formula & symmetry & case & theory & remark & energy relative to the C2 order with 100% unlike pairs [meV/atom] \\
\hline
S1 Se1 & P1 & P1 order with 33% unlike pairs & optB86b-vdW & doubtful: it includes the strain energy of another functional's geometry & -14.73 \\